Simulation summary

[PBEsol] Sn2TeO5 (C2/c): ρ_calc = 6.495 g/cm³, average nearest-neighbor distance ⟨d_NN⟩ = 2.014 Å, lattice parameter a = 13.21 Å, length of lattice vector b = 5.533 Å, unit-cell parameter c = 7.570 Å, β (conventional cell) = 124.6 degrees